First-principles data

Calculations on Sc5Zr (space group Cm) with r²SCAN yield an average Sc Bader charge of 0.58 e and an average Zr Bader charge of -2.59 e. Calculations on Cs4AgAu3 (space group Pmm2) with r²SCAN yield a DOS at EF of 0.045 per eV per atom.